Simulation summary

Q: What does r²SCAN give for orthorhombic Al<sub>5</sub>Hf<sub>2</sub>Mg (Pbam, #55)?
A: The density ρ is 6.20 g/cm3, the formation energy with respect to competing phases is 51 meV/atom, the crystal binding energy relative to isolated atoms is 4.43 eV per atom and the total density of states (TDOS) at E<sub>F</sub> is 0.31 per eV per atom.

Q: What does r²SCAN give for AgN2Zr4 (Cmcm)?
A: The density ρ is 7.40 g/cm3, the formation energy with respect to competing phases is 32 meV/atom, the crystal binding energy relative to isolated atoms is 6.19 eV per atom and the total density of states (TDOS) at E<sub>F</sub> is 0.35 per eV per atom.